Computed values

| crystal | symmetry | case | theory | remark | mean bond length between the Ni site and its 6 nearest neighbours [Å] |
|---|---|---|---|---|---|
| Pd2HgNiO4 | C2/m | - | LDA | - | 1.893 |
| O'3-sodium nickel oxide | C2/m | - | PBE | not the ground state | 2.017 |
| NiReS4 | P2/m | - | PBEsol | - | 2.312 |
| LiAgNiTe2 | C2/m | - | PBEsol | - | 2.639 |
| nickel(II) chloride (NiCl2) | C2/m | - | rev-vdW-DF2 | not the ground state | 2.387 |
| nickel phosphorus trisulfide (NiPS3) | - | ultrathin sheet | PBEsol | not the ground state; doubtful | 2.386 |